Simulation summary

| crystal | space group | theory | computed band gap E<sub>g</sub> [eV] |
|---|---|---|---|
| Ba<sub>2</sub>LuSi<sub>2</sub>O<sub>2</sub>S<sub>4</sub>F<sub>3</sub> | P4/mmm | HSE06 | 4.0 |
| Cu<sub>11</sub>Hg<sub>6</sub>CdSn<sub>5</sub>BTe<sub>24</sub> | P1 | HSEsol | 0.5 |